Calculated properties

With r2SCAN meta-GGA, we obtain for monoclinic Mg2MnSc2S6 (space group C2/m, monoclinic) a centroid of the Mg-projected phonon DOS of 213 1/cm, a centroid of the Mn-projected phonon DOS of 127 1/cm, a centroid of the Sc-projected phonon DOS of 207 1/cm and a centroid of the S-projected phonon DOS of 235 1/cm.
Calculations on hexagonal Sc2(TeO3)3 (space group P6_3/m, hexagonal) with r2SCAN meta-GGA yield a centroid of the Sc-projected phonon DOS of 285 1/cm, a centroid of the Te-projected phonon DOS of 187 1/cm and a centroid of the O-projected phonon DOS of 417 1/cm.
With r²SCAN+U, we obtain for monoclinic Ca2AlWO6 (space group P2_1/c, monoclinic) a centroid of the Ca-projected phonon DOS of 211 1/cm, a centroid of the Al-projected phonon DOS of 401 1/cm, a centroid of the W-projected phonon DOS of 196 1/cm and a centroid of the O-projected phonon DOS of 446 1/cm.
With r2SCAN meta-GGA, we obtain for double perovskite Ba2YOsO6 a centroid of the Ba-projected phonon DOS of 95 1/cm, a centroid of the Y-projected phonon DOS of 211 1/cm, a centroid of the Os-projected phonon DOS of 200 1/cm and a centroid of the O-projected phonon DOS of 390 1/cm.
With r2SCAN meta-GGA, we obtain for tetragonal LiBaAgGeS4 (space group I-4, tetragonal) a centroid of the Li-projected phonon DOS of 289 1/cm, a centroid of the Ag-projected phonon DOS of 64 1/cm, a centroid of the Ba-projected phonon DOS of 84 1/cm, a centroid of the Ge-projected phonon DOS of 213 1/cm and a centroid of the S-projected phonon DOS of 229 1/cm.
Calculations on 3R-MoSe2 (space group R3m, rhombohedral) with r²SCAN+rVV10 yield a centroid of the Mo-projected phonon DOS of 233 1/cm and a centroid of the Se-projected phonon DOS of 190 1/cm.
Calculations on tetragonal Sr5Sb3F (space group I4/mcm, tetragonal) with r²SCAN+rVV10 yield a centroid of the Sr-projected phonon DOS of 104 1/cm, a centroid of the Sb-projected phonon DOS of 93 1/cm and a centroid of the F-projected phonon DOS of 241 1/cm.
With r²SCAN+U, we obtain for orthorhombic Li2NiO2 a centroid of the Li-projected phonon DOS of 436 1/cm, a centroid of the Ni-projected phonon DOS of 278 1/cm and a centroid of the O-projected phonon DOS of 470 1/cm.
With r²SCAN+rVV10, we obtain for triclinic NaClO4·2H2O (space group P-1, triclinic) a centroid of the Na-projected phonon DOS of 195 1/cm, a centroid of the H-projected phonon DOS of 1668 1/cm, a centroid of the Cl-projected phonon DOS of 646 1/cm and a centroid of the O-projected phonon DOS of 441 1/cm.
With r²SCAN+rVV10, we obtain for TcH3C2O2Cl2 (space group P-1) a centroid of the Tc-projected phonon DOS of 228 1/cm, a centroid of the H-projected phonon DOS of 1620 1/cm, a centroid of the C-projected phonon DOS of 855 1/cm, a centroid of the O-projected phonon DOS of 548 1/cm and a centroid of the Cl-projected phonon DOS of 183 1/cm.
Calculations on stannite Cu2CdSnSe4 with r2SCAN meta-GGA yield a centroid of the Cu-projected phonon DOS of 112 1/cm, a centroid of the Cd-projected phonon DOS of 96 1/cm, a centroid of the Sn-projected phonon DOS of 137 1/cm and a centroid of the Se-projected phonon DOS of 151 1/cm.
With r²SCAN+rVV10, we obtain for AgIn4SbSe8 (space group R3m) a centroid of the Ag-projected phonon DOS of 81 1/cm, a centroid of the In-projected phonon DOS of 107 1/cm, a centroid of the Sb-projected phonon DOS of 110 1/cm and a centroid of the Se-projected phonon DOS of 136 1/cm.
Calculations on cubic Ba2GaSbO6 (space group Fm-3m, cubic) with r2SCAN meta-GGA yield a centroid of the Ba-projected phonon DOS of 126 1/cm, a centroid of the Ga-projected phonon DOS of 199 1/cm, a centroid of the Sb-projected phonon DOS of 242 1/cm and a centroid of the O-projected phonon DOS of 387 1/cm.
Calculations on 4H-BaRuO3 with r2SCAN meta-GGA yield a centroid of the Ba-projected phonon DOS of 94 1/cm, a centroid of the Ru-projected phonon DOS of 231 1/cm and a centroid of the O-projected phonon DOS of 382 1/cm.
With r²SCAN+rVV10, we obtain for MgGeSb2 (space group I-42d) a centroid of the Mg-projected phonon DOS of 228 1/cm, a centroid of the Ge-projected phonon DOS of 173 1/cm and a centroid of the Sb-projected phonon DOS of 112 1/cm.
With r2SCAN meta-GGA, we obtain for BaY2PdO5 (space group P4/mbm) a centroid of the Ba-projected phonon DOS of 100 1/cm, a centroid of the Y-projected phonon DOS of 185 1/cm, a centroid of the Pd-projected phonon DOS of 214 1/cm and a centroid of the O-projected phonon DOS of 380 1/cm.